Computed values

Calculations on a defect pair of a substitutional In dopant and a native Si interstitial in diamond cubic Si in Fd-3m (charge 0, spin 1/2, about Cs symmetry, nucleus: Si with 4 Si at 2.35 to 2.37 Å, 2.8 Å from the atom with the most spin) with hybrid DFT (HSE06) (remark: probably depends on the cell's size) yield a spin-up minus spin-down electron count in the atom's Voronoi cell of 0.011 electrons, a local s-channel spin population (PAW-sphere projection) of 0.009 electrons, a PAW-sphere p spin population of the atom of -0.001 electrons and an integrated d spin density inside the atomic PAW sphere of 0.001 electrons.